Simulation summary

| Compound | Symmetry | System | Functional | Result |
|---|---|---|---|---|
| CoTi2O4 | Fd-3m | - | DFT (PBEsol) | density of states within about 0.4 eV of the Fermi level 0.702 states/eV per atom; spin polarisation near the Fermi level -56.35 %; largest spin moment on one atom 2.054 μB |
| dichromium carbide (Cr2C) | Fddd | - | DFT (PBEsol) | density of states within about 0.4 eV of the Fermi level 0.789 states/eV per atom |
| Y5LaAs6 | C2/m | +1% (010) biaxial strain | r2SCAN meta-GGA | density of states within about 0.4 eV of the Fermi level 0.083 states/eV per atom; energy relative to the unstrained cell 2.538 meV/atom; mean in-plane stress, positive in tension 1.611 GPa |
| MoPd4Au3 | I4/mmm | - | r2SCAN meta-GGA | density of states within about 0.4 eV of the Fermi level 0.776 states/eV per atom |